Q: What does r2SCAN give for PtRh₂Y (R3̄m)?
A: The mean Bader basin volume (Y) is 14.6 Å³, the mean Bader basin volume (Rh) is 17.8 Å³ and the mean Bader basin volume (Pt) is 19.7 Å³.

Q: What does r2SCAN give for Zn₂Pd₃ (P4/mmm)?
A: The mean Bader basin volume (Pd) is 16.2 Å³ and the mean Bader basin volume (Zn) is 11.0 Å³.